Simulation summary

With DFT (r2SCAN), we obtain for CuGeP14 (P-1, No. 2) a formation enthalpy of -0.03 eV atom⁻¹.
With DFT (r2SCAN), we obtain for Sc2NiGa2(106) (Amm2, No. 38) (NM calculation) a γ_surf of 1.40 J/m2.
With r²SCAN+rVV10, we obtain for TaMoAs (P4/nmm) a formation enthalpy of -0.33 eV atom⁻¹.
With r²SCAN, of the electrons alone, at long wavelengths, we obtain for SrAl2ThO6 (I4/mmm, No. 139) a refr. index of 2.016 and a birefringence of 0.013.